Calculated properties

the RPA on a reaction (on r2SCAN's orbitals, with some energies from r2SCAN) run on orthorhombic TaCoB2 (Pnma) (remark: from its rivals) finished: exothermicity of N2 uptake (RPA) = 3.67 eV per molecule
the RPA on a reaction (on r2SCAN's orbitals, with some energies from r2SCAN) run on tetragonal TaGa3 (I4/mmm) (remark: from its rivals) finished: exothermicity of N2 uptake (RPA) = 3.10 eV per molecule
the RPA on a reaction (on r2SCAN's orbitals) run on hexagonal TaMnGe (P-62m) finished: exothermicity of N2 uptake (RPA) = 3.58 eV per molecule
the RPA on a reaction (on r2SCAN's orbitals) run on NiAs-type manganese antimonide (P63/mmc) finished: exothermicity of N2 uptake (RPA) = 0.92 eV per molecule
the RPA on a reaction (on r2SCAN's orbitals, with some energies from r2SCAN) run on YSc2Al (Immm) (remark: from its rivals) finished: exothermicity of N2 uptake (RPA) = 8.39 eV per molecule
the RPA on a reaction (on r2SCAN's orbitals) run on monoclinic tantalum diantimonide (TaSb2) (C2/m) finished: exothermicity of N2 uptake (RPA) = 3.43 eV per molecule
the RPA on a reaction (on r2SCAN's orbitals, with some energies from r2SCAN) run on Heusler Ni2TaGa (remark: from its rivals) finished: exothermicity of N2 uptake (RPA) = 4.08 eV per molecule